Task: estimate the DFT-PBEsol result for the neutral point defect N_i in Sc5RuNi2 (space group I4/mcm, no. 140) (32-atom supercell).
Answer: N(E) within ~0.4 eV of EF 0.888 states/eV per atom

Task: estimate the DFT (r2SCAN) result for a (0001) film of V4Mo (about 9 Å thick ({111} on the underlying cubic axes), with Ti for the outermost V) (remark: doubtful).
Answer: N(E) within ~0.2 eV of EF 0.891 states/eV per atom, electron spin polarization in an energy window around EF 14.01 % and max. atomic spin moment ms 1.171 μB